How well do first-principles methods describe RbGeTaS5 (P-1)?

Band gap
- calculated, HSE: 1.65 eV
- calculated, r²SCAN+rVV10: 1.19 eV
- experiment: 1.92 eV (triclinic)